* rocksalt lead(II) selenide (Fm-3m), Cr_i defect: DD-RSH-CAM distance between Cr and its nearest neighbor Se in the +2 charge state 2.56 angstrom, distance between Cr and its nearest neighbor Se in the +1 charge state 2.66 angstrom